Computed values

Q: What does DFT (r2SCAN) give for monoclinic GaGeO3(100) surface (P21/c, No. 14)?
A: The ionization energy is 6.09 eV.